Computed values

rVV10 predicts that I2 Sr2 Te1 (No. 166) (remark: without LO-TO splitting) has a maximum zone-center phonon frequency (no LO-TO splitting) of 150 1/cm.
r2SCAN meta-GGA predicts that La1 O6 Sr2 Ta1 (No. 148) has an atomic volume of 15.2 Å3/atom.
PBEsol+SOC predicts that ScAgSn (F-43m) has a D(E) averaged from about 0.2 eV below to about 0.2 eV above E_F of 0.150 states/eV per atom.
rev-vdW-DF2 predicts that HfGe2 (hafnium digermanide) (No. 180) has a lowest Γ-point phonon frequency excluding acoustic modes (imaginary reported as negative) of 83.79 1/cm.
DFT-LDA predicts that ordered Ge0.125Si0.875 (No. 156) (-1.5% biaxial strain parallel to (10-10)) has a computed VBM–CBM gap of 0.00 eV.
r2SCAN meta-GGA predicts that Cu2 Ni1 Pt1 (No. 139) has a crystal density of 12.91 g/cm3, a mean nearest-neighbour distance of 2.577 Å, an a of 3.645 Å, a c of 7.372 Å and a minimum distance from Pt to any other atom of 2.577 Å.
GFN1-xTB (tight binding) predicts that Ge (P43212) (+1.5% biaxial strain in the (001) plane) has an E_strain of 4.341 meV/atom and an average of the two in-plane principal stresses (tension taken as positive) of 2.020 GPa.
DFT-LDA gives ScBiAs2O8 (Pnc2) a direction-averaged hole mass m_h (harmonic mean) of 0.893 m_e.
SevenNet-l3i5 (machine-learned potential) gives Ir2 Sc1 Zr1 (No. 225) a ΔH_f of -0.95 eV atom⁻¹.
DFT (PBEsol) predicts that delafossite PtCoO2 (remark: without LO-TO splitting) has a maximum zone-center phonon frequency (no LO-TO splitting) of 709 1/cm. When it is measured, the highest zone-centre phonon is 728 cm⁻¹ (delafossite, A1g, highest of Raman-active modes only, Raman scattering).
r2SCAN meta-GGA predicts that ordered Mg0.75Zn0.25O (No. 12) (at 3 gigapascals) has a Tr(κ_L)/3 at 300 K of 17.33 W/(m·K) and an orientation-averaged phonon thermal conductivity at 300 K for isotopically pure material of 18.22 W/(m·K).
r2SCAN meta-GGA gives Mg2Zn2S3Te (R3m) (-0.75% biaxial strain in the (0001) plane) a lowest Γ-point phonon frequency excluding acoustic modes (imaginary reported as negative) of 33.57 1/cm.
r2SCAN meta-GGA gives B4 Bi1 P1 Sb2 (No. 160) an atomic volume of 17.1 Å3/atom.
AM05 predicts that Cs2 I6 K1 Mo1 (No. 225) has a net magnetic moment μ of 0.30 μB per atom.
r2SCAN meta-GGA gives Li2 N2 Ti1 (No. 164) (uniaxial [1-100] strain of -1.2%) an E_strain of 1.468 meV/atom and a uniaxial normal stress (compression negative) of -4.508 GPa.
HSE06 hybrid DFT predicts that ordered GeS0.2Se0.6Te0.2 (No. 160) has an atomic volume of 23.6 Å3/atom.
HSE06 hybrid DFT gives Al1 Ba2 Mg3 (No. 166) a computed VBM–CBM gap of 0.00 eV.
DFT (PBEsol) gives AgYZn4 (P6/mmm) a room-temperature resistivity of 20.9 uOhm cm.
r2SCAN meta-GGA gives RbK2LaCl6 (R3) (+4.5% uniaxial strain along [0001]) an a of 7.730 Å, a crystal density of 2.332 g/cm3, a mean nearest-neighbour distance of 2.915 Å, a shortest Cl–X distance (X in the first shell) of 2.808 Å, a longest Cl bond length in the first coordination shell of 3.244 Å and a strain averaged over the two transverse directions of -1.337 %.
DFT (PBEsol) gives ordered Sn1.25Si0.75C (No. 156) an atomic volume of 17.4 Å3/atom.
r2SCAN meta-GGA gives Sn4PbS2Se3 (Imm2) (at 1 GPa) a longest Pb bond length in the first coordination shell of 3.085 Å and a change in cell volume of -2.585 %.
PET-OMat-S (machine-learned potential) gives Ag2 Tl1 (No. 8) a lowest Γ-point phonon frequency excluding acoustic modes (imaginary reported as negative) of 14.60 1/cm.
PET-OMat-S (machine-learned potential) predicts that ordered Cd0.25Zn0.75Te (No. 215) (remark: without LO-TO splitting) has a maximum zone-center phonon frequency (no LO-TO splitting) of 165 1/cm.
BEEF-vdW predicts that TaIrAuNi (I-4m2) (remark: without LO-TO splitting) has a maximum zone-center phonon frequency (no LO-TO splitting) of 188 1/cm.